HSE06@PBE run on HAlO2 (space group Pa-3), started as Pa-3 finished: calculated bandgap = 7.3 eV